Within DFT (LDA), hawleyite (cadmium sulfide) (biaxial ε∥ = +2%, (111) plane) is found to have a computed electronic band gap of 0.63 eV. Measurements on unstrained CdS (sphalerite, F-43m) find a band gap of 2.4 eV.